{"compound": "Cmcm NiB(111) on a F-43m GaP(110) substrate", "method": "r2SCAN+rVV10 with HSE06 band edges", "remark": "this method failed a lab check: a barrier's change between two metals on one substrate", "Ec − EF at the interface [eV]": 1.14, "EF − Ev at the interface [eV]": 1.08}